DFT results

Ba2 Mn1 Se6 Ti1 (P$\bar{3}$m1, #164) (+0.75% biaxial strain in the (0001) plane) was studied in PBEsol (remark: not the ground state), where its magnetization M equals 0.28 μB/atom.